We ran r2SCAN on monoclinic InAl2N3 (indium aluminum nitride) (Cc) (at 600 K) and found that its size of cubic forces relative to harmonic forces in per cent for classical thermal motion is 19, its percent of heat-carrying phonon scattering due to four-phonon processes is 5 and its percentage contribution of tunneling to thermal conductivity is 1. When electrons in SiNF (Pmn21) is calculated with HSE06 + SOC, the Seebeck coefficient (1e+18 cm⁻³ doping, 600 K) is -648 uV/K, the Seebeck coefficient (1e+19 cm⁻³ doping, 600 K) is -450 uV/K, the Seebeck coefficient (1e+20 cm⁻³ doping, 600 K) is -254 uV/K and the Seebeck coefficient (1e+21 cm⁻³ doping, 600 K) is -68 uV/K. When cubic CaPtSi (calcium platinum silicide) (P2_13) is calculated with PBEsol + SOC, the ħω_max is 53 meV. When TbNiAl (P-62m) is calculated with r2SCAN, the superconducting Tc at mu* = 0.10 in the absence of 4f moments is 1.7 K and the superconducting Tc at mu* = 0.16 in the absence of 4f moments is 0.51 K. When tetragonal RbLiSe (rubidium lithium selenide) (P4/nmm) is calculated with r²SCAN+rVV10, the Rb phonon band center is 79 cm-1, the Li phonon band center is 300 cm-1 and the Se phonon band center is 109 cm-1. When B-Gd2O3 is calculated with r2SCAN, the mean coefficient of linear thermal expansion at 100 K is 3.8 ppm/°C, the mean coefficient of linear thermal expansion at 200 K is 7.0 ppm/°C, the mean coefficient of linear thermal expansion at 300 K is 8.3 ppm/°C, the mean coefficient of linear thermal expansion at 400 K is 8.9 ppm/°C, the mean coefficient of linear thermal expansion at 500 K is 9.2 ppm/°C and the mean coefficient of linear thermal expansion at 700 K is 9.5 ppm/°C. Measurements on Gd2O3 (C2/m) find a linear thermal expansion coefficient of 10.5 10⁻⁶/K (monoclinic, mean). When CaZnOS (P63mc) is calculated with r2SCAN, the maximum thickness-shear-mode (TSM) coupling coefficient k² is 8.2 %, the largest effective transverse piezoelectric coefficient of a clamped film is 0.86 C/m2 and the maximum piezoelectric energy-harvesting figure of merit (FOM) is 8.0 GPa. When mobile holes (h⁺) in tetragonal As2OYb4 (I4/mmm) is calculated with r²SCAN + SOC (remark: The undoped crystal's own electrons and holes change the coefficient by 10 μV/K or more up to 10²¹ per cm³ at 300 K, up to 10²¹ at 600 K and up to 10²¹ at 900 K, and the second set's often at heavier doping and lower temperature too. Those values, of which some even have their sign reversed, hang on the overlap, and on giving electrons and holes the same relaxation time. r2SCAN can close a real gap; The holes are so heavy that they may hop rather than move in bands, which the calculation assumes), the Seebeck coefficient (1e+18 cm⁻³ doping, 300 K) is -104 uV/K, the Seebeck coefficient (1e+19 cm⁻³ doping, 300 K) is -104 uV/K, the Seebeck coefficient (1e+20 cm⁻³ doping, 300 K) is -104 uV/K and the Seebeck coefficient (1e+21 cm⁻³ doping, 300 K) is -90 uV/K.